DFT results

monoclinic As2Se3 (space group P21/c), Sr on As's site, on the 4e site with 3 Se neighbours at a mean 2.42 Å; HSE06 (remark: this charge state isn't settled); distance between Sr and its nearest neighbor Se in the +3 charge state 3.03 angstrom; Sr off-site displacement, q = +3 1.43 angstrom; distance between Sr and its nearest neighbor Se in the +1 charge state 3.05 angstrom; Sr off-site displacement, q = +1 1.25 angstrom; distance between Sr and its nearest neighbor Se in the -1 charge state 2.97 angstrom; Sr off-site displacement, q = -1 0.78 angstrom